First-principles data

compound; space group; case; method; remark; result
SrCaSO; I4₁md, tetragonal; -; vdW-DF-C09; -; harmonic mean of the directional hole effective masses 0.910 mₑ
Cs2PbF2Cl2; I4/mmm; -; DFT (PBEsol); -; "harmonic mean of the directional hole effective masses 0.652 mₑ; G_H 10.88 GPa; polycrystalline Young's modulus (Hill) 28.37 GPa; single-crystal elastic constant C11 58.06 GPa; single-crystal elastic constant C12 20.37 GPa"
CdPb₃SSeTe₂; Fmmm, orthorhombic; -; r2SCAN meta-GGA; -; harmonic mean of the directional hole effective masses 0.121 mₑ
Rb2Na2Cu2SbP; Pm; -; DFT (PBEsol); doubtful: the gap is so narrow that the bands may be inverted; harmonic mean of the directional hole effective masses 0.496 mₑ
Cd₈S₆TeSe; Pm, monoclinic; -; r2SCAN meta-GGA; -; "harmonic mean of the directional hole effective masses 0.338 mₑ; median optical transition energy 5.692 eV; mixing energy relative to Cd₄S₃Te and Cd₄S₃Se in the R3m structure 0.409 meV per atom"
SrCa₅Se₆; C2/m, monoclinic; -; r2SCAN+D3(BJ); -; harmonic mean of the directional hole effective masses 0.429 mₑ
RbCl2F; P4/mmm; -; vdW-DF3-opt1; doubtful; harmonic mean of the directional hole effective masses 2.528 mₑ
Ga2SeS; R3m; sheet, 1 layer; rev-vdW-DF2; -; harmonic mean of the directional hole effective masses 2.990 mₑ
Ba2SrCaO4; P4/mmm; -; DFT (PBEsol); doubtful; harmonic mean of the directional hole effective masses 0.839 mₑ
PbN₃Br; P2₁/m, monoclinic; -; r2SCAN meta-GGA; doubtful; harmonic mean of the directional hole effective masses 1.238 mₑ
Au₂BrI; P4₂cm, tetragonal; -; r2SCAN+D3(BJ); -; harmonic mean of the directional hole effective masses 0.585 mₑ
Al₃In₃P₂As₃Sb; Pmm2, orthorhombic; -; DFT (PBEsol); -; "harmonic mean of the directional hole effective masses 0.291 mₑ; G_H 32.28 GPa; polycrystalline Young's modulus (Hill) 82.90 GPa; maximum phonon frequency at Γ (simulation cell) 379.3 1/cm; mixing energy relative to In₆P₂As₃Sb and Al₆P₂As₃Sb in the Pmm2 structure 13.96 meV per atom; Poisson's ratio from the Hill-averaged bulk and shear moduli 0.284"
Hf₃S₄Se₂; P31m, trigonal; -; rev-vdW-DF2; -; harmonic mean of the directional hole effective masses 0.328 mₑ
MgCdSe₂; P-4m2, tetragonal; -; DFT-LDA; -; "harmonic mean of the directional hole effective masses 0.292 mₑ; mixing energy relative to CdSe and MgSe in the F-43m structure 4.290 meV per atom"
NaLi₃Mn₂Br₄Cl₄; Pm, monoclinic; -; HLE16; doubtful; harmonic mean of the directional hole effective masses 3.126 mₑ
SnPt₂Se₆; P-31m, trigonal; -; DFT-LDA; -; harmonic mean of the directional hole effective masses 0.469 mₑ
SrMg₅S₆; C2/m, monoclinic; -; GLLB-SC; -; harmonic mean of the directional hole effective masses 0.614 mₑ
HfSSe; C2/m, monoclinic; 2D sheet, 1 monolayer; r2SCAN meta-GGA; -; harmonic mean of the directional hole effective masses 0.208 mₑ
Ti₃Pt₂NiGe₃; P3m1, trigonal; -; r2SCAN meta-GGA; -; harmonic mean of the directional hole effective masses 0.762 mₑ
PtSnS; Pca2₁, orthorhombic; -; r2SCAN meta-GGA; doubtful; harmonic mean of the directional hole effective masses 0.397 mₑ
TiP₂S₆; R3, rhombohedral; 2D sheet, 1 monolayer; rVV10; -; harmonic mean of the directional hole effective masses 1.105 mₑ
Cu₄Cd₂TiSnSe₄Te₄; Amm2, orthorhombic; -; OFR2; doubtful: the gap is so narrow that the bands may be inverted; harmonic mean of the directional hole effective masses 0.287 mₑ
ScInN₂; P3m1, trigonal; -; N12; -; harmonic mean of the directional hole effective masses 0.545 mₑ
Si₂OSe₃; C2/m, monoclinic; -; BEEF-vdW; -; harmonic mean of the directional hole effective masses 1.940 mₑ